formula & space group & case & theory & remark & result \\
\hline
trigonal ordered PtSe$_{1.6}$Te$_{0.4}$ & P3m1 & neutral platinum monovacancy (V$_{\mathrm{Pt}}$) (site 1 of 5), 45-atom supercell, elemental reference states & DFT (LDA) & doubtful: it includes the strain energy of another functional's geometry & energy of formation 2.65 eV \\
tetragonal Sc$_3$VRu$_4$ & P4/mmm & - & PET-OMat-S (machine-learned potential) & - & atomic volume 15.8 Å³/atom \\
monoclinic TaSn$_3$S$_6$Se$_2$ & Pm & freestanding sheet, N = 2 layers & r2SCAN+D3(BJ) & doubtful & work function φ 5.42 eV \\
Ti6NO2 & P-31m & - & DFT-PBEsol & - & second-order elastic constant C$_{33}$ 363.3 GPa; second-order elastic constant C$_{44}$ 106.7 GPa; Poisson's ratio ν$_H$ in the Hill approximation 0.283; polycrystalline longitudinal sound velocity 8.177 km/s; transverse acoustic velocity v$_T$ in polycrystalline form 4.497 km/s; θ$_D$ from the mean sound velocity 654.6 K \\
monoclinic TiMo$_3$Ge$_7$Si & Pm & neutral titanium-on-molybdenum antisite (Ti$_{\mathrm{Mo}}$) (site 3 of 3), 24-atom supercell, elemental reference states & SevenNet-l3i5 (machine-learned potential) & - & energy of formation -0.79 eV \\
tetragonal Ag$_8$P & I4/mmm & - & DFT-PBEsol & - & calculated energy band gap 0.00 eV \\
Cd2Zn3SSe4 & C2 & - & r2SCAN+D4 & doubtful: it includes the strain energy of another functional's geometry & ΔH$_f$ -0.82 eV per atom \\
BaAuZnIn & R3m & - & DFT-HSE06 & - & DOS near E$_F$ (about ±0.4 eV) 0.568 states/eV per atom \\
tetragonal Zr$_4$Ag & I4/mmm & neutral zirconium interstitial (Zr$_{\mathrm{i}}$), Zr-rich limit, 25-atom supercell & OFR2 & doubtful: it includes the strain energy of another functional's geometry & energy of formation 3.56 eV \\
Mn5Si3-type Y$_5$Si$_3$ & - & substitutional silver impurity at the yttrium site (Ag$_{\mathrm{Y}}$) (8-fold site), 1/30 substitution & DFT-HSE06 & - & DOS near E$_F$ (about ±0.4 eV) 0.410 states/eV per atom \\
hexagonal Zr$_3$In(10$\bar{1}$0) surface & P6$_3$/mmc & 10.8 Å slab & MACE-MPA-0 (machine-learned potential) & - & γ$_{surf}$ 1.61 J/m^2 \\
monoclinic Rh$_3$IrGe$_4$ & Pm & neutral germanium monovacancy (V$_{\mathrm{Ge}}$) (site 3 of 4), 32-atom supercell & DFT-PBEsol & - & DOS near E$_F$ (about ±0.4 eV) 0.522 states/eV per atom \\
trigonal Cu$_2$Al$_3$ & P$\bar{3}$m1 & substitutional niobium impurity at the aluminum site (Nb$_{\mathrm{Al}}$) (11-fold site), 1/18 substitution & DFT-r2SCAN & doubtful & substitutional energy 1.02 eV \\
Mn5FeCo6 & Cmmm & - & PET-OMat-S (machine-learned potential) & - & ΔH$_f$ -0.06 eV per atom \\
alpha-sodium metathioantimonite(001) surface & - & 5.7 Å slab & DFT-r2SCAN & - & γ$_{surf}$ 0.19 J/m^2 \\
ScCu4P2 & R-3m & - & DFT (LDA) & doubtful: it includes the strain energy of another functional's geometry & ΔH$_f$ -0.49 eV per atom \\
rhombohedral Ba$_6$IrPt$_2$ & R$\bar{3}$ & substitutional yttrium impurity at the barium site (Y$_{\mathrm{Ba}}$), 1/24 substitution & r2SCAN+SOC & - & DOS near E$_F$ (about ±0.4 eV) 0.644 states/eV per atom \\
hexagonal TiPdGe(11$\bar{2}$0) surface & P6$_3$mc & 4.2 Å slab & DFT-r2SCAN & - & γ$_{surf}$ 1.49 J/m^2 \\
cubic ZnCu$_3$O$_4$ & Pm$\bar{3}$m & - & DFT-PBEsol & - & atomic volume 9.3 Å³/atom \\
orthorhombic Mg$_3$Ag$_3$Zn$_2$(100) surface & Immm & 8.3 Å slab & DFT-PBEsol & doubtful & DOS near E$_F$ (about ±0.2 eV) 0.273 states/eV per atom \\
orthorhombic Zn$_2$VO$_4$ & Imma & - & DFT-HSE06 & - & calculated largest E$_g$ near the Fermi energy 2.710 eV; calculated HOMO-LUMO gap 2.710 eV; largest local spin magnetic moment μ$_{spin}$ 0.860 Bohr magnetons \\
chalcopyrite zinc silicon diphosphide & I$\bar{4}$2d & substitutional germanium impurity at the silicon site (Ge$_{\mathrm{Si}}$), 1/8 substitution & PET-MAD-S 1.6 (machine-learned potential) & - & substitutional energy 0.46 eV \\
tetragonal SnGe$_4$SiN$_8$ & I$\bar{4}$ & substitutional aluminum impurity at the germanium site (Al$_{\mathrm{Ge}}$), 1/8 substitution & TASK & - & total spin moment per cell 1 Bohr magnetons; largest local spin magnetic moment μ$_{spin}$ 0.115 Bohr magnetons \\
Mg2HgZnTe4 & Pm & Bi substituting for Te (next to 1 Hg, 1 Mg and 2 Zn), 1 in 16 & DFT (LDA) & - & calculated largest E$_g$ near the Fermi energy 0.328 eV; calculated HOMO-LUMO gap 0.000 eV \\